S on N's site with added H near the interface of Si3N4 on the polar faces of GaN, 3.9 Å into the GaN from its (0001) gallium-face interface with Si₃N₄ (interface 1) by HSE06 (remark: one site in one model) => integrated spin density in charge state +2 0.00 μB